formula	case	functional	remark	¹⁷O isotropic hyperfine coupling constant [MHz]	anisotropic ¹⁷O hyperfine coupling constant b (A∥ = a + 2b) [MHz]	¹⁷O NQCC [MHz]	integrated spin magnetization in the atom's Voronoi volume [electrons]
m-hafnium dioxide	Lu_Hf–Al_Hf center, charge -1, spin 1/2, about C1 symmetry, nucleus: O with 1 Al at 1.89 Å, 1 Hf at 2.14 Å and 1 Lu at 2.57 Å, with the most spin	DD-PBE0 on HSE06 geometries	this charge is never the stable one	-52.3	-87.3	-9.51	0.556